Computed values

| Formula | Space group | System | Theory | Remark | Equilibrium activation energy of diffusion by Sc vacancies, from its most stable site (Sc-rich) [eV] | Equilibrium activation energy of diffusion by Al vacancies, from its most stable site (Sc-rich) [eV] | Equilibrium activation energy of diffusion by Sc vacancies, from its most stable site (Al-rich) [eV] | Equilibrium activation energy of diffusion by Al vacancies, from its most stable site (Al-rich) [eV] |
|---|---|---|---|---|---|---|---|---|
| ScAl | Pm-3m, no. 221 | Ca dissolved, element-rich limits at μi = μi(pure element) or where a vacancy formation energy reaches zero, other compounds neglected | RPBE on r²SCAN geometries | the same calculation in r2SCAN missed its lab check; this route is in doubt | 2.46 | 3.11 | 1.59 | 5.70 |